Computed values

Crystal & System & Functional & Remark & Result \\
\hline
gaseous YCl3(PMe3) & name: trichloro(trimethylphosphine)yttrium & binary-encounter-Bethe (BEB) theory on Hartree-Fock orbitals with an ωB97M-V threshold & not checked against measurements & σ_ion (total, electron impact, 12 eV) 0.343 Å²; σ_ion (total, electron impact, 15 eV) 3.37 Å²; σ_ion (total, electron impact, 20 eV) 9.21 Å²; σ_ion (total, electron impact, 30 eV) 17.2 Å²; σ_ion (total, electron impact, 50 eV) 23.5 Å²; σ_ion (total, electron impact, 70 eV) 24.7 Å² \\
chlorinated α-Al2O3(0001), with 5.1 terminal Cl and 5.1 bridging OH per nm² & surface O atom (bonded to 3 Al, and to Zn of the adsorbate; 2.7 Å below the adsorbate-free surface's top heavy atom; one of 2 alike) beside the adsorbed product of the step O-H* + ZnEt2 → O-ZnEt* + C2H6, coverage 0.73 per nm² & HSE06 ΔSCF on r2SCAN+rVV10 geometries & its lab check passed, but had no case like this; the product may have lower forms & binding energy Eb of the oxygen 1s level with respect to the vacuum level of the surface without adsorbates (calibrated to one measured line) 538.06 eV; ΔEB(O 1s) relative to the substrate line -0.01 eV \\